* 3R-MoS2 in R3m, Fe on Mo's site: r2SCAN+rVV10 Bader charge on Fe for defect charge state q = +1 0.83 e, Bader charge on Fe for defect charge state q = -1 0.95 e, Bader charge on Fe for defect charge state q = -2 1.03 e
* tetragonal SnO, Feᵢ: r2SCAN+rVV10 Bader charge on Fe for defect charge state q = +1 0.32 e
* monoclinic ZrO₂ in P2₁/c, monoclinic, Fe_{Zr}: DFT-r2SCAN Bader charge on Fe for defect charge state q = +2 1.99 e, Bader charge on Fe for defect charge state q = +1 1.97 e, Bader charge on Fe for defect charge state q = 0 1.92 e, Bader charge on Fe for defect charge state q = -1 1.87 e, Bader charge on Fe for defect charge state q = -2 1.49 e
* FeSi-type RuSi, Feᵢ: DFT-r2SCAN (remark: this charge state isn't settled) Bader charge on Fe for defect charge state q = 0 -1.10 e